The band of the antisymmetric C-H stretch of CH3 bonded to Si (4 modes per cell) at the reacting site after the step O-H* + SiMe3Cl → O-SiMe2Cl* + CH4 on a-SiO2 surface at a coverage of 4.1 OH/nm² (1.5 nm² cell) was studied in r2SCAN+rVV10 (remark: such values missed their lab check in r2SCAN+rVV10; one small patch, and a learned potential made the glass; the product may have lower forms), where its ω_harm (lowest mode of the band) equals 3104 cm-1 and its position of the band's highest-lying mode in the harmonic approximation equals 3120 cm-1. An O atom (bonded to 2 In, 1 Ga and 1 Zn; 3.77 Å from the defect) at an O vacancy holding one H (charge +1; as H on metal; the missing O was bonded to 1 In, 1 Ga and 1 Zn; nearest metals In at 1.9 Å, Ga at 2.3 Å, Zn at 2.4 Å, In at 2.8 Å and In at 3.4 Å) in amorphous InGaZnO4 was studied in r2SCAN (remark: not checked against measurements; a learned potential made the glass; without the cell's charged background, about 0.2 eV higher per unit of positive charge; with the core hole its sign may differ), where its initial-state oxygen 1s core-electron binding energy minus its mean value in the film without defects equals 0.57 eV and its defect-induced initial-state shift in the O 1s binding energy of the same atom equals 0.09 eV.